First-principles data

Calculations on Pb2BiTaO6 (space group Amm2) with r²SCAN+rVV10 yield an effective mass of electrons of 0.53 m0. With r2SCAN, we obtain for ScLuBiAlO6 (space group R3) an effective mass of electrons of 1.13 m0. With mBJ, we obtain for anatase titania (space group I4_1/amd) (under biaxial strain of -1.5% in the (100) plane) an effective mass of electrons of 0.82 m0. In the lab, unstrained TiO2 (anatase, I41/amd) shows an electron mass of 1 m_e (approximate). With PBEsol, we obtain for VNbO5 (space group Cm) (under biaxial strain of -0.8% in the (001) plane) an effective mass of electrons of 1.30 m0. With LDA, we obtain for InBi3S3Se3 (space group R3m) (under biaxial strain of +2% in the (001) plane) (remark: doubtful: the gap is so narrow that the bands may be inverted) an effective mass of electrons of 0.20 m0. Calculations on GaAl3Sb2As2 (space group Fmm2) (under biaxial strain of -0.8% in the (001) plane) with LAK yield an effective mass of electrons of 0.18 m0. With optB88-vdW, we obtain for Zn6SSe3Te2 (space group P3m1) an effective mass of electrons of 0.08 m0. Calculations on KLi7O4 (space group P-43m) with PBE yield an effective mass of electrons of 0.59 m0. With PBE+D3(BJ), we obtain for Al4P2AsSb (space group Pmm2) an effective mass of electrons of 0.27 m0. With PBEsol, we obtain for vacancy-ordered double perovskite cesium hexachlorotellurate (space group Fm-3m) an effective mass of electrons of 0.62 m0. Calculations on LiKH2Te2 (space group Pm) (uniaxially strained by +1.6% along [001]) with MS2 yield an effective mass of electrons of 0.70 m0. With rev-vdW-DF2, we obtain for HfAl2BaO6 (space group P4/mmm) an effective mass of electrons of 0.51 m0. Calculations on Ti2CaSrO6 (space group I-42m) (under biaxial strain of -1.6% in the (001) plane) with LDA (remark: doubtful) yield an effective mass of electrons of 0.83 m0. Calculations on LiCu3O2 (space group R-3m) (at 2.5 GPa) with PBEsol yield an effective mass of electrons of 1.19 m0. Calculations on vanadium dibromide (VBr2) (space group P-3m1) (lattice parameters set to VI2 values) with LDA (VWN) yield an effective mass of electrons of 1.21 m0. Calculations on ordered Sn0.5Ge0.5Se (space group Pmc2_1) with rev-vdW-DF2 (remark: doubtful: the k-points may have missed a band edge, or a crossing of bands) yield an effective mass of electrons of 0.24 m0. Calculations on monoclinic wolframite scandium orthoniobate (under biaxial strain of +1% in the (001) plane) with rSCAN yield an effective mass of electrons of 1.69 m0. With revPBE, we obtain for ordered CdSe0.5S0.5 (space group Pmn2_1) (+1.5% (001) biaxial strain, out-of-plane dimension fixed) an effective mass of electrons of 0.09 m0. Calculations on Lu3CuS3Te2 (space group P-62m) (+3% biaxial strain in the (10-10) plane, other dimensions held) with PBEsol+D3 yield an effective mass of electrons of 0.56 m0. Calculations on a free-standing 2D crystal of ZrSSe with WC yield an effective mass of electrons of 0.40 m0. With rev-vdW-DF2, we obtain for ordered GeS0.125Se0.875 (space group Cm) (under biaxial strain of +1.6% in the (001) plane) an effective mass of electrons of 0.27 m0. With PBEsol, we obtain for Sc3TaO7 (space group C2221) (+0.8% biaxial strain in the (010) plane) an effective mass of electrons of 1.49 m0. Calculations on MoZrO5 (space group Pm) (under biaxial strain of +1% in the (010) plane) with PBEsol (remark: doubtful) yield an effective mass of electrons of 0.80 m0. With LDA, we obtain for 8H-SiC (space group P63mc) (+1.6% uniaxial strain along [1-100]) an effective mass of electrons of 0.38 m0. In the lab, unstrained SiC (α, wurtzite, P63mc) shows an electron mass of 0.6 m_e.